First-principles data

Calculations on MoNTa (P4/nmm) with r²SCAN (remark: Its bands change steeply within kT of the Fermi level, as in a semimetal, so the values depend strongly on where the functional puts the bands' edges) yield an energy below which phonons contribute half of the electrical resistivity at 77 K of 15 meV.
Calculations on electrons in HfIr3B4 (P63/m) with r2SCAN with spin–orbit coupling (remark: The undoped crystal's own electrons and holes change the coefficient by 10 μV/K or more up to 10²¹ per cm³ at 300 K, up to 10²¹ at 600 K and up to 10²¹ at 900 K, and the second set's often at heavier doping and lower temperature too. Those values, of which some even have their sign reversed, hang on the overlap, and on giving electrons and holes the same relaxation time. r2SCAN can close a real gap. HSE06 gives these bands no gap) yield a Seebeck coefficient at 600 K and a carrier concentration of 1e+18 cm⁻³ of 2 μV K⁻¹, a Seebeck coefficient at 600 K and a carrier concentration of 1e+19 cm⁻³ of 2 μV K⁻¹, a Seebeck coefficient at 600 K and a carrier concentration of 1e+20 cm⁻³ of 2 μV K⁻¹ and a Seebeck coefficient at 600 K and a carrier concentration of 1e+21 cm⁻³ of 11 μV K⁻¹.
Calculations on the Nb 3d core level of GeNbNi (Pnma) (reference: niobium, in space group 229) with r²SCAN yield a binding energy EB (EF = 0) of 203.41 eV, a core-level shift of 1.11 eV, an initial-state core-level shift of 1.22 eV and a screening contribution to the core-level shift of -0.11 eV.
With r2SCAN with spin–orbit coupling, we obtain for mobile electrons in BaCClNS (P21/m) a Seebeck coefficient at 900 K and a carrier concentration of 1e+18 cm⁻³ of -765 μV K⁻¹, a Seebeck coefficient at 900 K and a carrier concentration of 1e+19 cm⁻³ of -567 μV K⁻¹, a Seebeck coefficient at 900 K and a carrier concentration of 1e+20 cm⁻³ of -370 μV K⁻¹ and a Seebeck coefficient at 900 K and a carrier concentration of 1e+21 cm⁻³ of -181 μV K⁻¹.
Calculations on monoclinic Li2O3Sn (C2/c) with r²SCAN yield an electron-phonon contribution to the band gap temperature coefficient at 300 K (fixed lattice) of -0.80 meV/K, an electron-phonon zero-point renormalization of the band gap (fixed lattice) of -653 meV and a vibrational correction to the static bandgap at 300 K without lattice expansion of -767 meV.
With r²SCAN, we obtain for Mg5N4Zn (Pmmn) an electron Fröhlich coupling constant of 0.752, an electron-polaron binding energy Eb of 47 meV, a polaron-renormalized electron effective mass of 0.21 m₀, a dimensionless Fröhlich hole–phonon coupling constant of 2.44, a polaronic binding energy of a hole of 153 meV and a polaron effective mass mp* (holes) of 2.6 m₀.
With r²SCAN, we obtain for BaBrHO (Pnma) an average volume per atom of 22 Å³ per atom.
With r²SCAN, we obtain for CdIn4P4S (R3m) (remark: signs depend on the cell's orientation) a second-order NLO tensor element d33 of 72.6 pm/V, a second-order NLO tensor element d22 of -56.2 pm/V and a second-order NLO tensor element d31 of -38.1 pm/V.
With HSE06 with spin–orbit coupling, we obtain for holes in the valence band of FePTa (Pnma) a Seebeck coefficient at 900 K and a carrier concentration of 1e+18 cm⁻³ of -8 μV K⁻¹, a Seebeck coefficient at 900 K and a carrier concentration of 1e+19 cm⁻³ of -8 μV K⁻¹, a Seebeck coefficient at 900 K and a carrier concentration of 1e+20 cm⁻³ of -7 μV K⁻¹ and a Seebeck coefficient at 900 K and a carrier concentration of 1e+21 cm⁻³ of -3 μV K⁻¹.
Calculations on holes in PbCN2 (Pnma) with HSE06 with spin–orbit coupling yield a Seebeck coefficient at 900 K and a carrier concentration of 1e+18 cm⁻³ of 793 μV K⁻¹, a Seebeck coefficient at 900 K and a carrier concentration of 1e+19 cm⁻³ of 594 μV K⁻¹, a Seebeck coefficient at 900 K and a carrier concentration of 1e+20 cm⁻³ of 396 μV K⁻¹ and a Seebeck coefficient at 900 K and a carrier concentration of 1e+21 cm⁻³ of 202 μV K⁻¹.
With r²SCAN, we obtain for MgIn2SnO6 (R3) a largest thickness-shear coupling k² of 0.7 %, a maximum effective transverse piezoelectric stress constant of a clamped thin film of 0.30 C/m² and a largest energy harvesting figure of merit e31,f²/ε of 0.95 GPa.
With r²SCAN, we obtain for trirutile-type MgO6Ta2 a square root of the per-axis mean-square displacement (MSD) of Mg at 0 K of 0.050 Å, a square root of the per-axis mean-square displacement (MSD) of Ta at 0 K of 0.030 Å and a square root of the per-axis mean-square displacement (MSD) of O at 0 K of 0.053 Å.